Computed values

Within r2SCAN meta-GGA, a Zn atom (bonded to 4 O; 3.93 Å from the defect) (the lower in coupling of 2 such) at an O vacancy holding one H (charge +1; as H on metal; the missing O was bonded to 1 Ga and 3 Zn; nearest metals Zn at 1.7 Å, Zn at 2.1 Å, Zn at 2.2 Å, Ga at 3.0 Å and Zn at 3.4 Å) in amorphous GaZnO_x (Ga/Zn = 1/5) (remark: such values missed their lab check; a learned potential made the glass) is found to have a quadrupole coupling C_Q of ⁶⁷Zn of -15.9 MHz and a field-gradient asymmetry η of 0.51.